Calculated properties

c-silicon, vacancy-mediated nitrogen diffusion on the silicon sublattice, path: the lowest for long-range travel, charge -1 by DFT (r2SCAN) (remark: this method missed its lab check) -> lowest eigenvalue of the saddle-point elastic dipole tensor relative to the orientation-averaged ground state (positive for lattice expansion) -12.8 eV, middle eigenvalue of ΔP = P_saddle − ⟨P_ground state⟩, with ⟨ ⟩ the average over orientations (positive for lattice expansion) 8.2 eV, largest principal value of the saddle-point elastic dipole tensor relative to the orientationally averaged ground-state dipole tensor (positive for lattice expansion) 19.7 eV
CaF2 [Fm-3m], Ni on Ca's site by DD-RSH-CAM (remark: this charge state isn't settled) -> shortest Ni–F bond length, q = +4 1.71 Å, off-centre displacement of the Ni atom at charge +4 0.63 Å, shortest Ni–F bond length, q = +3 1.87 Å, off-centre displacement of the Ni atom at charge +3 0.41 Å, shortest Ni–F bond length, q = +1 2.08 Å, off-centre displacement of the Ni atom at charge +1 0.00 Å
Heusler Ni₂ZnGe, orientation-averaged, single crystal, diffuse surface scattering (p = 0) by r²SCAN + a Boltzmann size-effect model (remark: not checked against measurements; its bulk resistivity comes from a calculation that missed its lab check) -> resistivity of a 5 nm wide square wire at 295 K 29.7 μΩ cm, resistivity of a 10 nm wide square wire at 295 K 22.0 μΩ cm, resistivity of a 20 nm wide square wire at 295 K 18.0 μΩ cm, resistivity of a 50 nm wide square wire at 295 K 15.7 μΩ cm
supported Pt_6 cluster on bare TaC(100), most stable configuration found, no reaction with the surface by r²SCAN+rVV10 (remark: this method missed its lab check) -> −E_form per atom of the adsorbed cluster, relative to isolated adatoms (positive = stable) 0.59 eV, E_form per atom (vs. bulk metal) 0.45 eV, average energy per atom needed to remove all atoms of the cluster from the surface to vacuum as free atoms 5.66 eV, energy to split into supported clusters of 4 and 2 atoms 0.82 eV, energy to split into supported clusters of 3 and 3 atoms 0.76 eV
clean Cu(111), RuO4 adsorbed on a full inhibitor layer of aniline (bound by aniline → C6H6N* + ½ H2; 5.4 per nm²), less one molecule per cell,, surface cell area 1.48 nm² by transition-state theory on rev-vdW-DF2//r²SCAN+rVV10 (remark: not checked against measurements; it binds more strongly between the inhibitors; the adsorbed precursor is ionized, so this holds only at about one per cell; with estimated vibrations) -> Arrhenius E_des for intact molecular desorption at 250 °C 0.42 eV, log10 of the molecular desorption rate constant in s⁻¹ at 150 °C 10.4, log10 of the molecular desorption rate constant in s⁻¹ at 250 °C 11.4, log10 of the molecular desorption rate constant in s⁻¹ at 350 °C 12.0
reaction Ru(cymene)(chd)* → Ru(cyclo[CH2CHCHCHCHCH])(cymene)* + H* on Ru(10-11), chd: 1,3-cyclohexadiene, cymene: p-cymene by r²SCAN+rVV10//rev-vdW-DF2 (remark: the same calculation in rev-vdW-DF2 missed its lab check; a lower path, on which other bonds change too, may exist) -> energy barrier for the surface reaction from the adsorbed initial state 0.75 eV, transition-state energy referenced to the vapor-phase reactant -1.75 eV
a Ge dangling bond (backed by three Ge) near the interface of SiO2 on Ge(001), 1.1 Å into the Ge from interface 2, total charge 0, reaction: Ge• + H2 → Ge-H + H by RPBE (remark: one path at one site in one model; a doubtful saddle; no saddle lies above both ends; not checked against measurements) -> Ea (forward) 1.81 eV
reaction RhS₂⁺(g, rearranged) → RhS⁺(g) + S(g) by ωB97M-V//ωB97X-D3(BJ) (remark: not checked against measurements; unsure, as CCSD(T) disagrees; a ground state's spin is unsure) -> dissociation energy D_0 4.46 eV